Simulation summary

CoSnSi (P21/m, No. 11)
functional: hybrid DFT (HSE06)
calculated bandgap energy: 0.0 eV

LiNbRhGa (F-43m)
functional: hybrid DFT (HSE06)
calculated bandgap energy: 1.0 eV

Ga3BP4 (R3m)
functional: GW (G₀W₀@r²SCAN)
calculated bandgap energy: 1.6 eV

IrWO4 (I41md, No. 109)
functional: TM
calculated bandgap energy: 0.0 eV

HgBr3 (C2, No. 5)
functional: DD-PBE0
calculated bandgap energy: 3.7 eV

HfMo (Fd-3m, No. 227)
functional: hybrid DFT (HSE06)
calculated bandgap energy: 0.0 eV

In3P2As (C222, No. 21)
functional: DFT (PBEsol)
calculated bandgap energy: 0.2 eV

YScInN3 (P3m1, No. 156)
functional: LAK
calculated bandgap energy: 1.8 eV

Ti2GeSi3 (P4/nmm, No. 129)
functional: hybrid DFT (HSE06)
calculated bandgap energy: 0.0 eV

cubic GaN
functional: hybrid DFT (HSE06)
calculated bandgap energy: 3.0 eV
lab value: band gap = 3.28 eV (zinc blende, direct)

HfCo2Ga (Fm-3m, No. 225)
functional: HSE12
calculated bandgap energy: 0.0 eV

Hf3TaN3 (R3m, No. 160), on the lattice of Hf3ZrN3
functional: optB88-vdW
calculated bandgap energy: 0.0 eV

Li5AgSb2O8 (P-4, No. 81)
functional: hybrid DFT (HSE06)
calculated bandgap energy: 2.5 eV

BeZnTe2 (R3m, No. 160)
functional: hybrid DFT (HSE06)
calculated bandgap energy: 2.6 eV

In2GeTe (I-42d)
functional: hybrid DFT (HSE06)
calculated bandgap energy: 0.4 eV

In2Ga3Sb2As3 (Imm2)
functional: HSEsol
calculated bandgap energy: 0.3 eV